Simulation summary

We ran r2SCAN on KYC2O6 (space group C2/c) and found that its K 3p orbital occupancy per atom is 6.0, its band center ε_3p − E_VBM of occupied K states is -11.41 eV, its Y 4d orbital occupancy per atom is 1.1, its band center ε_4d − E_VBM of occupied Y states is -4.07 eV, its C 2p orbital occupancy per atom is 1.4 and its band center ε_2p − E_VBM of occupied C states is -5.94 eV.